{"formula": "RaAlInTe4", "sg": "I222", "case": "+2.4% uniaxial strain along [100]", "xc": "r2SCAN meta-GGA", "remark": "without LO-TO splitting", "maximum zone-center phonon frequency (no LO-TO splitting) [cm^-1]": 306}
{"formula": "zirconium diphosphide", "sg": "P6/mmm", "xc": "DFT (PBEsol)", "remark": "without LO-TO splitting", "maximum zone-center phonon frequency (no LO-TO splitting) [cm^-1]": 285}
{"formula": "Pt2S2ClF3", "sg": "P1", "xc": "rVV10", "remark": "without LO-TO splitting", "maximum zone-center phonon frequency (no LO-TO splitting) [cm^-1]": 582}
{"formula": "MgLaY", "sg": "I4mm", "xc": "PET-MAD-S 1.6 (machine-learned potential)", "remark": "without LO-TO splitting", "maximum zone-center phonon frequency (no LO-TO splitting) [cm^-1]": 212}
{"formula": "BiOS", "sg": "I4/mmm", "xc": "DFT (PBEsol)", "remark": "without LO-TO splitting", "maximum zone-center phonon frequency (no LO-TO splitting) [cm^-1]": 506}
{"formula": "SrAg2In", "sg": "F-43m", "xc": "HISS", "remark": "without LO-TO splitting", "maximum zone-center phonon frequency (no LO-TO splitting) [cm^-1]": 152}
{"formula": "Au2LiNaPb2Te4", "sg": "P2", "case": "-1% uniaxial strain along [100]", "xc": "HSE06 hybrid DFT", "remark": "without LO-TO splitting", "maximum zone-center phonon frequency (no LO-TO splitting) [cm^-1]": 204}
{"formula": "1T-hafnium diselenide", "case": "-1% uniaxial strain along [11-20]", "xc": "r2SCAN+D3(BJ)", "remark": "without LO-TO splitting", "maximum zone-center phonon frequency (no LO-TO splitting) [cm^-1]": 225}
{"formula": "Al2Cu2S3Se", "sg": "C2", "case": "-1% uniaxial strain along [010]", "xc": "HSE06 hybrid DFT", "remark": "without LO-TO splitting", "maximum zone-center phonon frequency (no LO-TO splitting) [cm^-1]": 440}
{"formula": "Mg4O8SiSn", "sg": "F-43m", "xc": "DFT (PBEsol)", "remark": "without LO-TO splitting", "maximum zone-center phonon frequency (no LO-TO splitting) [cm^-1]": 777}
{"formula": "KAg3ZrSe4", "sg": "P-43m", "case": "+1.6% uniaxial strain along [110], other dimensions held", "xc": "HISS", "remark": "without LO-TO splitting", "maximum zone-center phonon frequency (no LO-TO splitting) [cm^-1]": 287}
{"formula": "GeHfO8Pb2", "sg": "Cmm2", "xc": "SevenNet-l3i5 (machine-learned potential)", "remark": "without LO-TO splitting", "maximum zone-center phonon frequency (no LO-TO splitting) [cm^-1]": 702}